First-principles data

| formula | space group | functional | result |
|---|---|---|---|
| BeHgSnSe$_4$ | I$\bar{4}$, #82 | PET-OMAD-S (machine-learned potential) | polycrystalline shear modulus in the Voigt-Reuss-Hill approximation 19.44 GPa; VRH-averaged elastic modulus E 49.59 GPa; elastic constant C$_{11}$ 52.44 GPa; elastic constant C$_{12}$ 22.94 GPa; elastic constant C$_{13}$ 31.95 GPa; elastic constant C$_{33}$ 54.88 GPa |
| HoFe3Cu2 | P6/mmm, no. 191 | PBEsol+DMFT | largest local d moment surviving at long times in the paramagnet 1.499 Bohr magnetons; instantaneous d-shell moment (maximum over sites) 2.228 Bohr magnetons; quasiparticle mass enhancement 3.170 |
| NaAgSe | Cmme, #67 | DD-RSH-CAM | calculated band gap E$_g$ 3.41 eV |
| SnGeSSe$_3$ | P2$_1$/m, #11 | r2SCAN+D3(BJ) | average volume per atom 23.9 Å³/atom |